Q: What does HSE06 give for neutral Pt_Cu (next to 8 Cu, 1 Ni and 3 Pt) in PtNiCu₆ (space group C2/m) (relative to the pure elements, supercell of 32 atoms) (remark: doubtful: it includes the strain energy of another functional's geometry)?
A: The defect formation energy is 0.09 eV.